Computed values

At the r2SCAN meta-GGA level, LaNi6Ga6 (space group Immm) shows an average La Bader charge of 1.38 e, an average Ni Bader charge of -0.34 e and an average Ga Bader charge of 0.11 e.
According to r2SCAN meta-GGA, Sr2Mg6Ga3 (space group P-62m) has an average Sr Bader charge of 1.35 e, an average Mg Bader charge of 0.97 e and an average Ga Bader charge of -2.83 e.
At the r2SCAN meta-GGA level, Sc3PdGa2AlGe2 (space group Amm2) shows an average Sc Bader charge of 1.51 e, an average Pd Bader charge of -1.95 e, an average Ga Bader charge of -0.21 e, an average Al Bader charge of 1.48 e and an average Ge Bader charge of -1.81 e.
At the r2SCAN meta-GGA level, MgZn6Ga6 (space group P6/mmm) shows an average Mg Bader charge of 1.53 e, an average Zn Bader charge of -0.03 e and an average Ga Bader charge of -0.23 e.
According to r2SCAN meta-GGA, ErFe6Ge6 (space group P6/mmm) has an average Er Bader charge of 1.51 e, an average Fe Bader charge of 0.15 e and an average Ge Bader charge of -0.40 e.
According to r2SCAN meta-GGA, CrCoRh6 (space group P4/mmm) has an average Cr Bader charge of 1.03 e, an average Co Bader charge of 0.52 e and an average Rh Bader charge of -0.26 e.
At the r2SCAN meta-GGA level, MnNi2Pt3 (space group Cmmm) shows an average Mn Bader charge of 1.00 e, an average Ni Bader charge of 0.40 e and an average Pt Bader charge of -0.60 e.
According to r2SCAN meta-GGA, LaGeO3Cl (space group C2/m) has an average La Bader charge of 2.18 e, an average Ge Bader charge of 2.51 e, an average O Bader charge of -1.30 e and an average Cl Bader charge of -0.78 e.
According to r2SCAN+rVV10, C6H4BClF3NO2 (space group C2/c) has an average C Bader charge of 0.44 e, an average H Bader charge of 0.38 e, an average B Bader charge of 2.31 e, an average O Bader charge of -1.45 e, an average N Bader charge of -1.31 e and an average Cl Bader charge of -0.22 e.
According to r2SCAN meta-GGA, ErNi10Si2 (space group P4/nmm) has an average Er Bader charge of 1.67 e, an average Ni Bader charge of -0.24 e and an average Si Bader charge of 0.38 e.
At the r2SCAN+rVV10 level, C17H15ClO (space group P-1) shows an average C Bader charge of 0.04 e, an average H Bader charge of 0.06 e, an average O Bader charge of -1.19 e and an average Cl Bader charge of -0.27 e.
At the r2SCAN meta-GGA level, La2PdPt3Al2 (space group P3m1) shows an average La Bader charge of 1.62 e, an average Pd Bader charge of -1.17 e, an average Pt Bader charge of -1.87 e and an average Al Bader charge of 1.76 e.